NaAcTeSe in R3m, (0001) surface by r²SCAN+rVV10 => surface energy 0.43 J/m²
calcium zinc oxide (Ca2ZnO3) in Cmc2_1, (100) face by r²SCAN => surface energy 0.89 J/m²
Cl1 I2 Y2 in C2/m, (201) face by r²SCAN+rVV10 => surface energy 0.16 J/m²
Mg2As2O7 in P21/c, (102) surface by r²SCAN => surface energy 0.90 J/m²
Ta-Ru compound TaRu3 in Pm-3m, (211) face by r²SCAN => surface energy 2.91 J/m²
N1 O2 Ta1 Ti2 in P3_121, (11-20) face by r²SCAN => surface energy 2.21 J/m²
sulvanite Cu3VS4, (100) face by r²SCAN => surface energy 0.56 J/m²
calcium tin telluride (Ca2SnTe3) in P-3m1, (01-12) face by r²SCAN+rVV10 => surface energy 0.52 J/m²
copper zinc selenide (Cu5ZnSe4) in P-4, (001) face by r²SCAN => surface energy 0.40 J/m²
zirconium tantalum nitride (Zr3TaN2) in Cmcm, (010) face by r²SCAN => surface energy 2.30 J/m²
B3 C1 Sc2 in P6/mmm, (20-21) face by r²SCAN => surface energy 2.36 J/m²
nickel telluride (NiTe3) in P-3m1, (0001) face, spin-restricted by r²SCAN+rVV10 => surface energy 0.21 J/m²
ordered Mg0.4Cd0.6Se in I-4m2, (101) face by r²SCAN+rVV10 => surface energy 0.61 J/m²
As2 Cs1 Na1 Si1 in Fddd, (001) face by r²SCAN (remark: may be polar) => surface energy 0.57 J/m²
ordered Ge0.75Si0.25O2 in P3_221, (02-21) face by r²SCAN => surface energy 1.43 J/m²
W-Ni-Pd compound W5Ni6Pd7 in Pmmm, (001) face, spin-restricted by r²SCAN => surface energy 1.95 J/m²
B1 F1 S1 in P3c1, (10-11) face by r²SCAN+rVV10 (remark: perhaps lowered by a distortion) => surface energy 0.88 J/m²
Ca3MoO6 in P21/c, (112) surface by r²SCAN => surface energy 1.03 J/m²
platinum gold silicide (Pt3AuSi) in P4/nmm, (112) face by r²SCAN => surface energy 1.55 J/m²
Ba2H3(OH) in P21/m, (111) surface by r²SCAN+rVV10 => surface energy 0.53 J/m²
ordered CsIn0.5Ga0.5F3 in Fm-3m, (111) face by r²SCAN+rVV10 => surface energy 0.25 J/m²
Pb3Ta2S4 in R-3m, (0001) surface by r²SCAN+rVV10 => surface energy 0.39 J/m²
L10 PdHg, (201) face by r²SCAN => surface energy 0.96 J/m²
scandium tungsten boride (ScW2B4) in Immm, (001) face by r²SCAN => surface energy 3.26 J/m²